Simulation summary

At the DFT-HSE06 level, a regular Si-O bond near the interface of orthorhombic HfO2(100) on amorphous SiO2 (0.6 Å into the amorphous SiO2 from interface 1, total charge 0, reaction: among the atoms of Si-O + H2O, a step that breaks Hf-O, Hf-O and O-H and forms Hf-O and O-H) (remark: one path at one site in one model; not checked against measurements) shows an energy of the initial state relative to the neutral site alone and H2O in the gas of -0.90 eV and an energy of the final state relative to the neutral site alone and H2O in the gas of 0.63 eV.
According to harmonic transition-state theory on r2SCAN+rVV10//rev-vdW-DF2, RhF₆(ads) → RhF₅(ads) + F(ads) on Rh(111) at an Al precoverage of 11.9 nm⁻² (in-plane cell area 1.01 nm²) (remark: the same calculation in rev-vdW-DF2 missed its lab check on clean surfaces' barriers; it may split as it lands; the search may have missed a lower arrangement of the layer; the slab's lower magnetic state isn't used; may be too fast, as any rise to the separated fragments isn't counted; further bonds break past the saddle) has a log10 of the forward rate constant in s⁻¹ (200 °C) of 11.6, a log10 of the forward rate constant in s⁻¹ (300 °C) of 11.7 and a log10 of the forward rate constant in s⁻¹ (400 °C) of 11.8.
At the binary-encounter-Bethe (BEB) theory on G0W0 levels//ωB97X-D3(BJ) level, gaseous OsO (name: osmium monoxide) (remark: not checked against measurements; a ground state's spin is unsure; spin-contaminated; lacks the spin-orbit correction) shows a total electron-impact ionization cross section at 70 eV of 8.25 Å², a total electron-impact ionization cross section at 100 eV of 8.00 Å², a total electron-impact ionization cross section at 200 eV of 6.43 Å², a total electron-impact ionization cross section at 500 eV of 3.85 Å² and a total electron-impact ionization cross section at 1000 eV of 2.35 Å².
According to PBEsol ΔSCF on r2SCAN+rVV10 geometries, a Co atom (in C12H9Co2O6; bonded to 4 C; one of 2 alike) of reacted dicobalt hexacarbonyl tert-butylacetylene (split into C12H9Co2O6 (on Pt) and H (on Pt)) on bare Pt(111) surface (adsorption density 0.94 nm⁻²) (remark: its lab check passed, but had no case like this; its calibration, in a metal, may not carry over; other products may be lower; less sure for a transition metal in a compound) has a core-level Co 2p3/2 binding energy (from the Fermi level, calibrated to one measured line) of 779.15 eV.
According to r2SCAN on HSE06 geometries, a defect pair of a sulfur atom occupying an oxygen lattice site and a zirconium atom occupying a silicon lattice site (SO–ZrSi) in alpha-quartz silicon(IV) oxide (charge +1, spin 1/2, about C1 symmetry, nucleus: Zr with 5 O at 1.90 to 2.57 Å and 1 S at 2.75 Å, part of the defect, 2.75 Å from the atom with the most spin) has a quadrupole coupling eQVzz/h of ⁹¹Zr of -78.8 MHz and a net spin on the atom (in its Voronoi cell) of -0.012 electrons.
According to DFT-HSE06, Zn_Al point defect close to the interface of amorphous Al₂O₃ on amorphous InGaZnO₄ (distance to interface 1 = 0.9 Å, in a-Al₂O₃, O coordination number 4) (remark: one site in one model; a metastable level; includes a wider rearrangement of the stack; involves a charge at which the stack's own anions bond to each other; not converged with the cell's size; this method missed its lab check; includes rebonding) has a mass-weighted displacement ΔQ between the charge states (+1/0) of 9.0 amu^½ Å.
According to ωB97M-V/SMD//B3LYP-D4, the intermediate in the aqueous cleavage of the Ge-Ge bond of Ge(GeH3)3-GeH3 (a cluster model of germanium) by OH⁻ with N(CH3)4⁺ (3 further explicit waters, etchant at 1 mol/L, its parts already together, direct path with no adduct; at this point: with the bond broken and a new group on the center) has an intrinsic atomic orbital charge on the central Ge of 0.43 e, an intrinsic atomic orbital charge on the leaving Ge of -0.40 e and a Ge-O Wiberg bond order (new bond) of 0.71.
At the optB86b-vdW level, the ZrSSe/SnS₂ heterobilayer (ZrSSe on top, ordered Se-Zr-S from the bottom) under interlayer sliding from AbC AcB to AbC BaC stacking (stacking sequence read from the bottom up, capital letters denote anions, lattice-matched by strain) (remark: not checked against measurements; sensitive to the choice of valence shells) shows an interlayer binding energy (in AbC BaC stacking) of 21.19 meV/Å², a sliding barrier (out of AbC BaC stacking) of 20.70 meV per unit cell, a sliding barrier per area (out of AbC BaC stacking) of 1.758 meV/Å², a sliding barrier (out of AbC AcB stacking) of 10.52 meV per unit cell and a peak interlayer shear stress (out of AbC BaC stacking) of 391 MPa.
According to HSE06 on r2SCAN geometries, an In atom (bonded to 4 O at 2.02 to 2.09 Å) in a-In–Ga–Zn–O with cation ratio In:Ga:Zn = 1:3:6 (quenched structure 7, no defects) (remark: such values missed their lab check, which had only other elements; a learned potential made the glass) has a quadrupole coupling C_Q of ¹¹⁵In of -140 MHz.
According to DFT-r2SCAN, an In atom (bonded to 6 O; 3.95 Å from the defect) at an O vacancy (charge 0; the missing O was bonded to 3 In; nearest metals In at 1.5 Å, In at 2.3 Å, In at 2.8 Å, In at 3.8 Å and In at 3.9 Å) in a-In–Ga–Zn–O with cation ratio In:Ga:Zn = 4:1:1 (remark: such values missed their lab check, which had only other elements; a learned potential made the glass; includes a lasting rearrangement of the glass) has a quadrupole coupling C_Q of ¹¹⁵In of -96 MHz and a field-gradient asymmetry η of 0.64.
At the DFT-r2SCAN level, an O atom (bonded to 2 In and 2 Zn; 2.60 Å from the defect) at interstitial H (charge -1; as a hydroxyl; nearest metals In at 2.3 Å, In at 2.5 Å, Zn at 2.5 Å, Zn at 2.6 Å and Zn at 2.7 Å) in a-In–Ga–Zn–O with cation ratio In:Ga:Zn = 2:1:3 (remark: not checked against measurements; a learned potential made the glass; metals trap two of the electrons, and in HSE06 such forms are almost never as stable as charge +1; without the cell's charged background, about 0.2 eV higher per unit of positive charge; with the core hole its sign may differ) shows an initial-state O 1s binding-energy shift (relative to its element's mean in the defect-free film) of 0.30 eV and an initial-state O 1s binding-energy shift (relative to the same atom without the defect) of 0.01 eV.
At the DFT-HSE06 level, V_As with 2 H added near the interface of Al₂O₃ on As-terminated In₀.₅Ga₀.₅As(001) (interface 1 (Al₂O₃ on the upper As-terminated In₀.₅Ga₀.₅As(001) face), 1.1 Å into the In₀.₅Ga₀.₅As) (remark: one site in one model; the passivant doesn't stay bonded at the defect; its depth differs with its charge; this method missed its lab check) shows an isotropic Ga-69 hyperfine coupling of the atom with the most spin (charge state +2) of 1650.4 MHz.
According to PBEsol ΔSCF on r2SCAN geometries, interstitial Ti in wurtzite GaN in P63mc (charge +4, atom: Ga with 4 N at 1.83 to 2.25 Å, 1 Ti at 2.58 Å and 1 Ga at 2.64 Å, 2.6 Å from the defect) (remark: such values missed their lab check, which had only other elements) has a core-level Ga 2p binding-energy shift (relative to the perfect crystal) of 2.26 eV.
At the r2SCAN on r2SCAN+rVV10 geometries level, a Hf atom (in C6H16HfN2; bonded to 2 N, and to 3 O of the surface) of the adsorbed product of the step O-H* + O-Hf(NEtMe)3* → (O)2Hf(NEtMe)2* + HNEtMe (earlier: Hf(NEtMe)4 binds at O-H and loses NEtMe as HNEtMe) on am-Ta₂O₅ with a surface OH concentration of 4.7 per nm² (adsorption density 0.79 nm⁻²) (remark: one small patch, and a learned potential made the glass; the surface is metastable, as it has a lower form; the product may have lower forms) shows a Bader charge of Hf (ground state) of 2.45 e, a Bader charge of Hf (with the core hole, counting its charge) of 2.51 e and an adsorbate's gain of Bader electrons with the core hole (which overstates the charge transfer) of 0.36.
According to rev-vdW-DF2//r2SCAN+rVV10, the ligand transfer Cl* + Zn(C2H5)2 → C2H5* + ZnCl(C2H5), which hands C2H5 to a top Mg atom (originally bonded to 5 Cl) on MgCl₂(101̄4) slab (surface area of 1.56 nm² per cell) (remark: not checked against measurements) has an adsorption energy before reaction (negative if bound) of -0.49 eV, a reaction energy (from the separated reactants to the adsorbed products, before desorption) of 0.66 eV and a reaction energy (from the separated reactants to the separated products, in the surface's lowest form found) of 1.00 eV.
According to HSE06 (relaxed in HSE06) + transition-state theory with r2SCAN prefactors, H_i in a-Ga-Zn-O (Ga:Zn = 1:2) (independent structural model 3 with 156 atoms) (remark: a learned potential made the glass; the activation energy is too high, to judge by measurements) has a log10 of the diffusivity's Arrhenius prefactor in cm²/s (charge +1, 100 to 400 °C) of -1.0.